DFT results

- Mo2S2SeTe (Pm), sheet, 2 layers: HSE06+D3(BJ) computed smallest direct gap 1.218 eV